Formula  Space group  System  Method  Result
SiCl2 adsorbed on silanol-terminated α-quartz SiO2(0001), 9.7 geminal Si–OH nm⁻²  -  molecular adsorption, coverage 0.70 nm⁻²  r²SCAN+rVV10  net charge of the adsorbed species by Bader partitioning 0.03 e; vacuum energy level shift on adsorption 0.42 eV
indium gallium zinc oxide InGaZnO4  No. 10  substitutional Co impurity at the Ga site, cation-ordered structure, total magnetic moment 4 μB for q = 0 and 3 μB for q = -1  HISS  generalised configuration coordinate offset ΔQ between the 0 and -1 charge states 2.36 amu^½ Å; maximum atomic displacement between charge states 0 and -1 0.17 Å